First-principles data

Compound  Space group  Case  Functional  Result  observed
ordered ScAl0.5Ga0.5O3  R3  +2.4% isotropic strain within the (0001) plane  LDA  hole effective mass mh* harmonically averaged over directions 0.958 mₑ  -
table salt  -  -3% uniaxial deformation along [111]  PBE+D3  E_strain 2.030 meV/atom; longitudinal stress in uniaxial tension (+) or compression (−) -0.891 GPa  -
B3 zinc(II) oxide  -  -  r²SCAN  shear modulus (VRH average) 40.46 GPa; E_Hill 111.3 GPa; energy relative to wurtzite 9.07 meV/atom  ZnO (P63mc): Young's modulus 129 GPa (approximate, value used for microwire); ZnO (zincite, P63mc): shear modulus 44.2 GPa (polycrystal, 298 K, 99% dense, ultrasonic interferometry)
L10 iron palladium  -  -  r²SCAN  mean atomic volume 13.7 Å³/atom  -